Formula; Symmetry; System; Theory; Calculated Eg^dir [eV]
Ga3PAs2; P3m1, no. 156; P3m1 ordered phase, 33% dissimilar pairs; RPBE; 0.871